DFT results

| Formula | Case | Theory | Remark | Result |
|---|---|---|---|---|
| reaction MoO2(acac)2* + H* → MoO2(acac)* + Hacac* on Mo(321) | Hacac: acetylacetone (enol), acac: acetylacetonate | harmonic transition-state theory on RPBE//rev-vdW-DF2 | a lower path, on which other bonds change too, may exist; the barrier may be far too high, as the path may not begin at the reactant's lowest pose; only an estimate, as no saddle converged | log10 of the forward rate constant in s⁻¹ at 200 °C, per site at unit coverages -3.6; log10 of the forward rate constant in s⁻¹ at 300 °C, per site at unit coverages -0.6; log10 of the forward rate constant in s⁻¹ at 400 °C, per site at unit coverages 1.5; 300 °C reverse rate constant per site at unit coverages, log10(k/s⁻¹) -3.0 |
| reaction SiN(CH3)2* → N(CH3)2* + Si* on Ru/Si-terminated CsCl-type RuSi(110) precovered with 6.2 C per nm² | 0.97 nm² cell | harmonic transition-state theory on r2SCAN+rVV10//rev-vdW-DF2 | the same calculation in rev-vdW-DF2 missed its lab check on clean surfaces' barriers; the surface itself rearranges; the layer rearranges into a higher form than its reference, and a lower one may exist; an adsorbed state may be short-lived; the saddle has no imaginary mode on a rigid slab; may include a further rebuilding of the surface; the barrier may be too low, as DFT didn't follow the whole path; the saddle is mainly another motion than the bond's breaking | 200 °C forward rate constant, log10(k/s⁻¹) 1.4; 300 °C forward rate constant, log10(k/s⁻¹) 3.3; 400 °C forward rate constant, log10(k/s⁻¹) 4.7 |
| reaction Ir(C2H4)2(acac)* → Ir(C2H4)(acac)* + C2H4* on Ir(111) precovered with 5.6 CO per nm² | 1.61 nm² cell, acac: acetylacetonate | harmonic transition-state theory on r2SCAN+rVV10//rev-vdW-DF2 | the same calculation in rev-vdW-DF2 missed its lab check on clean surfaces' barriers; may be too fast, as any rise to the separated fragments isn't counted | 200 °C forward rate constant, log10(k/s⁻¹) 6.2; 300 °C forward rate constant, log10(k/s⁻¹) 7.5; 400 °C forward rate constant, log10(k/s⁻¹) 8.3; log10 of the probability of reaction per impinging gas molecule at 300 °C, provided the layer does not block it 0.0 |
| reaction CpH* → (Cp)* + H* on Ni-terminated δ-Ni2Si(100) (axes b < a < c) precovered with 15.3 Si per nm² | 1.05 nm² cell | harmonic transition-state theory on RPBE//rev-vdW-DF2 | - | 200 °C forward rate constant, log10(k/s⁻¹) 3.9; 300 °C forward rate constant, log10(k/s⁻¹) 5.7; 400 °C forward rate constant, log10(k/s⁻¹) 7.0; reactive sticking coefficient at 300 °C (log10) -10.3 |
| dissociation of adsorbed SiH3Cl into SiH2Cl* and H* on Si-terminated NbSi2(10-12) bearing 3.9 N(CH3)2 per nm² | 1.53 nm² cell | harmonic transition-state theory on rev-vdW-DF2 | this method missed its lab check on clean surfaces' barriers; an adsorbed state may be short-lived; the layer rearranges into a higher form than its reference, and a lower one may exist | 200 °C forward rate constant, log10(k/s⁻¹) 10.6; 300 °C forward rate constant, log10(k/s⁻¹) 10.6; 400 °C forward rate constant, log10(k/s⁻¹) 10.7 |
| reaction Ru(Me-amd)2(CO)2* → Ru(CH3NC(CH3)NCH2)(Me-amd)(CO)2* + H* on Ru(0001) precovered with 3.8 NH per nm² | 1.59 nm² cell, Me-amd: N,N'-dimethylacetamidinate | harmonic transition-state theory on r2SCAN+rVV10//rev-vdW-DF2 | the same calculation in rev-vdW-DF2 missed its lab check on clean surfaces' barriers; may be too fast, as any rise to the separated fragments isn't counted | 200 °C forward rate constant, log10(k/s⁻¹) 8.4; 300 °C forward rate constant, log10(k/s⁻¹) 9.2; 400 °C forward rate constant, log10(k/s⁻¹) 9.8; log10 of the probability of reaction per impinging gas molecule at 300 °C, provided the layer does not block it 0.0 |
| the reaction Ru(EtCp)2* + H* → Ru(EtCp)* + EtCpH* on Al-terminated RuAl(100) precovered with 13.6 H per nm² | 1.61 nm² cell, EtCpH: 1-ethylcyclopentadiene | harmonic transition-state theory on r2SCAN+rVV10//rev-vdW-DF2 | the same calculation in rev-vdW-DF2 missed its lab check on clean surfaces' barriers; only an estimate, as no saddle converged; may be too fast, as any rise to the separated fragments isn't counted | log10 of the forward rate constant in s⁻¹ at 200 °C, per site at unit coverages -4.6; log10 of the forward rate constant in s⁻¹ at 300 °C, per site at unit coverages -1.7; log10 of the forward rate constant in s⁻¹ at 400 °C, per site at unit coverages 0.3 |
| reaction Cu(P(CH3)3)(acac)* → Cu(P(CH3)3)* + acac* on Al/Cu-terminated η2-CuAl(001) (axes b < c < a) | acac: acetylacetonate | harmonic transition-state theory on r2SCAN+rVV10//rev-vdW-DF2 | the same calculation in rev-vdW-DF2 missed its lab check on barriers | 200 °C forward rate constant, log10(k/s⁻¹) 7.8; 300 °C forward rate constant, log10(k/s⁻¹) 8.6; 400 °C forward rate constant, log10(k/s⁻¹) 9.2; 300 °C reverse rate constant per site at unit coverages, log10(k/s⁻¹) 3.9; reactive sticking coefficient at 300 °C (log10) 0.0 |